With r2SCAN+rVV10, we obtain for W4Mo (space group I4/m) an electronic DOS in a window of about ±0.4 eV centered on the Fermi energy of 0.473 states/eV per atom.

Calculations on Cu at a substitutional site (12-fold site) in δ-Cr (1 in 32) with HSE06 yield an electronic DOS in a window of about ±0.4 eV centered on the Fermi energy of 0.464 states/eV per atom.

Calculations on CoAg2Al2 (space group Fmmm) with LDA yield an electronic DOS in a window of about ±0.4 eV centered on the Fermi energy of 0.831 states/eV per atom, a near-EF spin polarization of -55.67 % and a largest atomic spin magnetic moment of 1.609 μB.

With r²SCAN, we obtain for orthorhombic TiIr (space group Cmcm, #63) an electronic DOS in a window of about ±0.4 eV centered on the Fermi energy of 0.713 states/eV per atom.

Calculations on a substitutional Zr impurity at the Pt site (site 2 of 2) in D022 VPt3 (1 in 27) with MS0 yield an electronic DOS in a window of about ±0.4 eV centered on the Fermi energy of 0.769 states/eV per atom, a near-EF spin polarization of 32.91 %, a total magnetic moment per cell of 11.28 μB and a largest atomic spin magnetic moment of 1.457 μB.

With rMS-RPBEl, we obtain for a neutral Mg-site vacancy (next to 12 Mg) in hexagonal Mg14YSn (space group P-6m2, #187) (32-atom cell) an electronic DOS in a window of about ±0.4 eV centered on the Fermi energy of 0.529 states/eV per atom.

With r2SCAN+SOC, we obtain for Y8Ge3SbTe4 (space group R-3m) an electronic DOS in a window of about ±0.4 eV centered on the Fermi energy of 0.206 states/eV per atom.

With r²SCAN, we obtain for Ba3Nb2O7 (space group I4/mmm) an electronic DOS in a window of about ±0.4 eV centered on the Fermi energy of 0.248 states/eV per atom.

Calculations on triclinic Pt2Pd8Bi (space group P-1, #2) with HSE06 yield an electronic DOS in a window of about ±0.4 eV centered on the Fermi energy of 0.826 states/eV per atom.

With PBEsol, we obtain for tetragonal Ta4FeP (space group P4/mcc, #124) an electronic DOS in a window of about ±0.4 eV centered on the Fermi energy of 0.845 states/eV per atom.

Calculations on monoclinic Cd4SnS3Te2 (space group Cm, #8) with LDA yield an electronic DOS in a window of about ±0.4 eV centered on the Fermi energy of 0.201 states/eV per atom.

With HSE12s, we obtain for a substitutional Hf impurity at the Zr site in cubic ScZrCoZn (space group F-43m, #216) (25% Hf) an electronic DOS in a window of about ±0.4 eV centered on the Fermi energy of 0.432 states/eV per atom.

Calculations on tetragonal Mg3AgIn12 (space group P4/mmm, #123) with SCAN+rVV10 yield an electronic DOS in a window of about ±0.4 eV centered on the Fermi energy of 0.384 states/eV per atom.

Calculations on a substitutional Ga impurity at the Si site in hexagonal Zr3C2Si (space group P6_3/mmc, #194) (1 in 8) with HSE06 yield an electronic DOS in a window of about ±0.4 eV centered on the Fermi energy of 0.230 states/eV per atom.

With HSE06, we obtain for Ge5Si2C (space group Cm) an electronic DOS in a window of about ±0.4 eV centered on the Fermi energy of 0.027 states/eV per atom.

Calculations on a neutral O vacancy in LuCrO4 (space group I41/amd) (36-atom cell) with HSE06 yield an electronic DOS in a window of about ±0.4 eV centered on the Fermi energy of 0.018 states/eV per atom, a total magnetic moment per cell of 8 μB and a largest atomic spin magnetic moment of 2.144 μB.